First-principles data

PBEsol run on D019 WCo3 (space group P63/mmc), Zn substituting for W, 25% Zn finished: lattice constant a = 5.045 Å, lattice constant c = 4.043 Å, mean distance from the doped site to its 12 nearest neighbours = 2.520 Å, change in volume per atom = -0.077 %
r²SCAN run on monoclinic Ba3Pt7B2 (space group C2/m, no. 12) finished: lattice constant a = 9.872 Å, lattice constant b = 5.700 Å, lattice constant c = 8.561 Å
r²SCAN run on monoclinic Ca2Pd2Ag (space group C2/m, no. 12), Cd on the Ag site, 1 in 6 finished: lattice constant a = 9.573 Å, lattice constant b = 5.789 Å, lattice constant c = 4.485 Å, mean distance from the doped site to its 4 nearest neighbours = 2.711 Å, change in volume per atom = 0.651 %
r²SCAN run on monoclinic Ga4C3 (space group C2/m, no. 12) (remark: doubtful: two programs disagree under PBEsol) finished: lattice constant a = 5.846 Å, mean distance to the nearest neighbour = 2.010 Å, mean distance from Ga to its 4 nearest neighbours = 2.118 Å